DFT results

CsCuGeSe3 (P2221) by hybrid DFT (HSE06) => calculated band gap 1.53 eV